Computed values

We ran r2SCAN meta-GGA on Bi<sub>2</sub>SeO<sub>10</sub>Te<sub>2</sub> in C2/c and found that its formation energy relative to the convex hull is 21 meV per atom, its cohesion energy is 3.79 eV/atom, its crystal density is 6.49 g/cm3 and its ΔH<sub>f</sub> (incl. SOC) is -1.042 eV/atom. When it is measured, the density is 6.807 g/cm³ (calculated from unit cell, X-ray).
We ran HSE06 + SOC on electron carriers in Ga<sub>2</sub>MgTeO<sub>6</sub> in C2/c and found that its maximum PF/τ at 300 K is 6.5 ×10¹⁰ W/(m K² s), its maximum PF/τ at 600 K is 16 ×10¹⁰ W/(m K² s) and its maximum PF/τ at 900 K is 23 ×10¹⁰ W/(m K² s).
When CsI in Fm-3m is calculated with r²SCAN+rVV10, the square root of the per-axis mean-square displacement (MSD) of Cs at 298 K is 0.208 Å and the square root of the per-axis mean-square displacement (MSD) of I at 298 K is 0.213 Å.
When ordered LiTa<sub>0.75</sub>Nb<sub>0.25</sub>O<sub>3</sub> in R3 is calculated with r2SCAN meta-GGA, the square root of the per-axis mean-square displacement (MSD) of Li at 0 K is 0.089 Å, the square root of the per-axis mean-square displacement (MSD) of Ta at 0 K is 0.027 Å, the square root of the per-axis mean-square displacement (MSD) of Nb at 0 K is 0.032 Å and the square root of the per-axis mean-square displacement (MSD) of O at 0 K is 0.055 Å.
We ran r²SCAN+rVV10 on YNa<sub>3</sub>Br<sub>6</sub> in P2<sub>1</sub>/c and found that its theoretical band-gap energy is 4.78 eV.
We ran r2SCAN meta-GGA on ZnCaGe<sub>2</sub>N<sub>4</sub> in I-4 (300 K) and found that its κ<sub>L</sub> is 13 W/(m K), its lattice thermal conductivity κ<sub>pure</sub> of isotopically pure material is 13 W/(m K), its lattice thermal conductivity at a grain size of 100 nm is 6.9 W/(m K), its phononic thermal diffusivity is 5.3 mm²/s, its volumetric specific heat at constant volume is 2.43 MJ/(m³ K) and its specific-heat-weighted anharmonic phonon linewidth in percent of frequency is 1.5.
When ScBiO<sub>4</sub> in Cmmm (600 K) is calculated with r2SCAN meta-GGA, the phonon frequency below which 50% of the heat is carried for a grain size of 100 nm is 103 cm⁻¹ and the phonon frequency below which 90% of the heat is carried for a grain size of 100 nm is 287 cm⁻¹.
When mobile holes (h⁺) in ordered Sr<sub>0.5</sub>Ca<sub>0.5</sub>SnO<sub>3</sub> in Pmn2<sub>1</sub> is calculated with r²SCAN + SOC, the maximum PF/τ at 300 K is 14 ×10¹⁰ W/(m K² s), the maximum PF/τ at 600 K is 20 ×10¹⁰ W/(m K² s) and the maximum PF/τ at 900 K is 21 ×10¹⁰ W/(m K² s).
When UCa<sub>3</sub>O<sub>6</sub> in R-3 (300 K) is calculated with r2SCAN meta-GGA, the phonon frequency below which 50% of the heat is carried for a grain size of 100 nm is 69 cm⁻¹ and the phonon frequency below which 90% of the heat is carried for a grain size of 100 nm is 246 cm⁻¹.
When IrGaLaO<sub>6</sub> in P-31c (300 K) is calculated with r2SCAN meta-GGA, the size of cubic forces relative to harmonic forces in per cent for classical thermal motion is 15, the 4ph percentage of the scattering rate of heat-carrying modes is 5 and the 100 × κ<sub>C</sub>/(κ<sub>P</sub> + κ<sub>C</sub>) is 9.
When In<sub>2</sub>SrP<sub>2</sub> in R-3m is calculated with HSE06 + SOC, the intrinsic S<sub>aa</sub>(600 K) is -572 μV K⁻¹, the intrinsic S<sub>aa</sub>(900 K) is -430 μV K⁻¹, the Seebeck coefficient along c at zero doping and T = 600 K is 179 μV K⁻¹ and the Seebeck coefficient along c at zero doping and T = 900 K is 262 μV K⁻¹.
We ran r2SCAN meta-GGA on YScV2O8 in I-4m2 and found that its static dielectric constant is 16.1.